First-principles data

Formula & Space group & Functional & Remark & Atomic volume [Å^3/atom] \\
\hline
Nb$_{3}$CoIr$_{2}$Al$_{6}$ & Cmmm & SevenNet-l3i5 (machine-learned potential) & doubtful: it relaxed to a cell whose proportions differ from the given one's by over 8% & 15.1 \\